Calculated properties

the gas-phase dissociation WCl5(NHtBu)⁺ → WCl5 + NHtBu⁺ (rearranged) | ωB97M-V//ωB97X-D3(BJ) (remark: not checked against measurements; the ion is at best metastable) | ΔE of dissociation at 0 K: -1.91 eV
the gas-phase dissociation ScH(NEtMe)2⁻ → Sc(NEtMe)2⁻ + H | ωB97M-V//ωB97X-D3(BJ) (remark: not checked against measurements) | ΔE of dissociation at 0 K: 2.89 eV
the gas-phase dissociation CoCp(CO)(SMe2)⁺ → CoCp(SMe2)⁺ + CO | ωB97M-V//ωB97X-D3(BJ) (remark: not checked against measurements; the double hybrid and the other functionals disagree) | ΔE of dissociation at 0 K: 1.08 eV
the gas-phase dissociation GeF(hmds)⁺ → GeF⁺ + hmds, hmds: bis(trimethylsilyl)amido | ωB97M-V//ωB97X-D3(BJ) (remark: not checked against measurements) | ΔE of dissociation at 0 K: 3.06 eV
gas-phase dissociation Co(vtms)(CO)2(NO)⁺ → Co(CO)2(NO) + SiMe3(vinyl)⁺, vtms: vinyltrimethylsilane | ωB97M-V//ωB97X-D3(BJ) (remark: not checked against measurements; spin-contaminated) | ΔE of dissociation at 0 K: 3.29 eV
gas-phase dissociation YCp2(SiH3)⁻ → YCp2⁻ + SiH3 | ωB97M-V//ωB97X-D3(BJ) (remark: not checked against measurements; spin-contaminated) | ΔE of dissociation at 0 K: 3.12 eV
gas-phase dissociation MnCp(CO)2(OH2)⁻ (in loosely held pieces) → MnCp(CO)(OH2)⁻ (as loosely held pieces) + CO | ωB97M-V//ωB97X-D3(BJ) (remark: not checked against measurements; the double hybrid and the other functionals disagree; spin-contaminated) | ΔE of dissociation at 0 K: 1.55 eV
gas-phase dissociation Co(MeCp)(C4H6)⁺ → Co(MeCp)⁺ + 1,3-C4H6, ligand: butadiene | ωB97M-V//ωB97X-D3(BJ) (remark: not checked against measurements; the double hybrid and the other functionals disagree) | ΔE of dissociation at 0 K: 2.53 eV